hydroxylated α-Al2O3 (0001) facet with bridge-bonded OH at a surface concentration of 15.3/nm², Br atom (in Br3Hf; bonded to Hf; accepting an H bond from O; Br-Hf 2.61 Å) of the adsorbed product of the step O-H* + HfBr4 → O-HfBr3* + HBr, adsorbate coverage of 0.73 per nm² | r²SCAN+rVV10 (remark: the product may have lower forms) | H···A hydrogen-bond length (accepted from O) 2.40 Å | z coordinate relative to the highest non-hydrogen atom of the slab without adsorbate 2.8 Å
am-InGaZnO4 with a surface OH concentration of 6.9 per nm², Cl atom (bonded to Zr; accepting an H bond from O; Cl-Zr 2.44 Å) of intact adsorbed ZrCl4, adsorbate coverage of 0.86 per nm² | r²SCAN+rVV10 (remark: one small patch, and a learned potential made the glass; the surface is metastable, as it has a lower form; a bond of the surface opens) | H···A hydrogen-bond length (accepted from O) 2.46 Å | z coordinate relative to the highest non-hydrogen atom of the slab without adsorbate 1.8 Å